Calculated properties

compound  symmetry  system  functional  remark  result
gaseous S(OMe)2  -  name: dimethoxosulfur  r2SCAN-D4//ωB97X-D3(BJ)  not checked against measurements  vertical ionization energy 8.49 eV; adiabatic ionization energy 7.94 eV; adiabatic electron affinity 0.39 eV; anion vertical detachment energy 2.30 eV
Si(100)-(2×1):H,NH2 (one of each per dimer, NH2 at the same end of every dimer in a row)  -  band of the symmetric Mo-O stretch of O bonded to Mo (one mode per cell) at the reacting site after the step N-H* + MoO2Cl2 → N-MoO2Cl* + HCl, 1.2 nm² surface cell  rev-vdW-DF2  the product may have lower forms  harmonic wavenumber 964 cm-1
freestanding ZrO2 membrane with (110) faces and 6 cation layers, derived from the tetragonal P42/nmc polymorph  -  indexed with a = 3.6 Å, b = 3.6 Å, c = 5.2 Å, coverage of 2 HF per 26 Å² on each surface  one-shot HSE06 on r2SCAN+rVV10 orbitals and geometries  not checked against measurements; sensitive to the arrangement of H; the k-mesh can miss a band edge  ionisation energy (mean of both faces) 8.27 eV; electron affinity (mean of both faces) 2.30 eV; theoretical band gap (counting any surface states) 6.0 eV
AlN  P63mc  ordered alloy with Ge substituting for 1 of 8 Al atoms, WZ structure, P3m1 Al7GeN8 cell, charge state q = 0, (10-10)[-12-10] shear loading, other σ_ij = 0  r²SCAN  run without spin, though a magnetic state lies lower at the highest stress  distance between the Al-N neighbours that the load stretches most (at 0% shear strain) 1.879 Å; distance between the Al-N neighbours that the load stretches most (at 1.4% shear strain) 1.899 Å; distance between the Al-N neighbours that the load stretches most (at 2.4% shear strain) 1.907 Å; distance between the Al-N neighbours that the load stretches most (at 3.5% shear strain) 1.914 Å; distance between the Al-N neighbours that the load stretches most (at 7% shear strain) 1.932 Å; distance between the Al-N neighbours that the load stretches most (at 10.5% shear strain) 1.945 Å